A neutral missing O atom (3-fold site) in BaCaRu₂O₈ [R3̄, #148] (36-atom host supercell) was studied in PBEsol (remark: doubtful), where its total spin magnetic moment of the cell equals 8 μ_B and its maximum atom-resolved spin moment equals 0.912 μ_B.
Within LDA, Fe substituting for Al in chalcopyrite AgAlS₂ (doped with 25% iron) is found to have a total spin magnetic moment of the cell of 4.978 μ_B and a maximum atom-resolved spin moment of 3.346 μ_B.
Within r2SCAN+rVV10, a neutral missing In atom (site 1 of 2) in ScInN₂ [Pmmm, #47] (24-atom host supercell) (remark: doubtful: the moment doesn't fit the electron count, so bands are partly filled on this k-mesh) is found to have a total spin magnetic moment of the cell of 2.778 μ_B and a maximum atom-resolved spin moment of 0.506 μ_B.
A neutral missing C atom in KAg₃CdC₆N₆ [P312, #149] (34-atom host supercell) was studied in PBEsol (remark: doubtful: it relaxed to a cell whose proportions differ from the given one's by over 8%), where its total spin magnetic moment of the cell equals 2 μ_B and its maximum atom-resolved spin moment equals 1.417 μ_B.
Li substituting for In in wurtzite InN [P6₃mc, #186] (1 of 18 replaced) was studied in r2SCAN (remark: doubtful: the moment doesn't fit the electron count, so bands are partly filled on this k-mesh), where its total spin magnetic moment of the cell equals 1.78 μ_B and its maximum atom-resolved spin moment equals 0.287 μ_B.
Within r2SCAN, Sn substituting for As (6-fold site) in Sr2CdAs2 [Cmc21] (1 in 12) is found to have a total spin magnetic moment of the cell of 1 μ_B and a maximum atom-resolved spin moment of 0.274 μ_B.
Within mBJ, B substituting for C in SrCO₃ [Ama2, #40] (1 of 6 replaced) is found to have a total spin magnetic moment of the cell of 1 μ_B and a maximum atom-resolved spin moment of 0.450 μ_B.
Within r2SCAN, a neutral Ba vacancy (site 1 of 2) in Ba3Sc2WO9 [P-3m1] (30-atom cell) (remark: doubtful) is found to have a total spin magnetic moment of the cell of 2 μ_B.
Within LDA, a neutral As vacancy (site 2 of 3) in GaAl6P4As3 [R3m] (42-atom cell) (remark: doubtful: the moment doesn't fit the electron count, so bands are partly filled on this k-mesh) is found to have a total spin magnetic moment of the cell of 0.548 μ_B and a maximum atom-resolved spin moment of 0.047 μ_B.
Within r2SCAN+rVV10, a neutral missing Se atom (site 5 of 5) in Zr₂Sn₂S₃Se₅ [P3m1, #156] (36-atom host supercell) (remark: doubtful: the moment doesn't fit the electron count, so bands are partly filled on this k-mesh) is found to have a total spin magnetic moment of the cell of 1.621 μ_B and a maximum atom-resolved spin moment of 0.296 μ_B.
Within BLYP, Mn substituting for Mg in MgZr6Al [P4/mmm] (1 in 4) (remark: doubtful) is found to have a total spin magnetic moment of the cell of 3.782 μ_B.
A neutral Mg antisite on the In site (site 1 of 2) in Mg₃In₂SnO₈ [Cm, #8] (28-atom host supercell) was studied in TM, where its total spin magnetic moment of the cell equals 1 μ_B and its maximum atom-resolved spin moment equals 0.160 μ_B.